Simulation summary

MACE-MPA-0 (machine-learned potential) predicts that BaPt4Si4 (space group I4/m) has a V/N of 18.9 Å³/atom.
PBEsol predicts that Ta3MoGa2C2 (space group P3m1, No. 156) has a C33 of 307.4 GPa, a C44 of 155.7 GPa, a ν (Hill average) of 0.265, a polycrystalline longitudinal sound velocity of 5.449 km/s, a polycrystalline shear wave velocity of 3.080 km/s and a Debye temperature from elastic wave velocities of 425.6 K.
HSEsol predicts that the Ir2CoNi(100) surface (space group I-4m2, No. 119) (3.6 Å thick film) has a calculated energy band gap of 0.00 eV.
r2SCAN+SOC gives the Vac_Al^0 defect (8-fold site) in RuCu2Al3 (space group P4/mmm, No. 123) (cell size N_atoms = 24) (remark: doubtful) a density of states N(E) averaged over approximately E_F ± 0.4 eV of 0.268 states/eV per atom.